Calculations on a chromium dopant on a gallium site in monoclinic ordered Ga0.125Al0.875N (Cm) (atomically ordered alloy) with r²SCAN yield a local moment on the Cr atom (charge +2, in its PAW sphere) of 1.04 μB, a local moment on the Cr atom (charge +1, in its PAW sphere) of 1.84 μB, a local moment on the Cr atom (charge 0, in its PAW sphere) of 2.51 μB, a local moment on the Cr atom (charge -1, in its PAW sphere) of 3.10 μB and a local moment on the Cr atom (charge -2, in its PAW sphere) of 3.49 μB.
Calculations on a chromium dopant on a germanium site in quartz-type germanium dioxide with r²SCAN yield a local moment on the Cr atom (charge -1, in its PAW sphere) of 2.55 μB.